[r2SCAN] Ba₃RhO₅ (space group P4/mbm): modulus of rigidity = 26.9 GPa, Young's modulus E = 72.3 GPa, Poisson ratio (ν) = 0.34, calculated density = 6.13 g/cm³, hydrostatic bulk modulus = 75.7 GPa, universal anisotropy index (5G_V/G_R + K_V/K_R − 6) = 0.72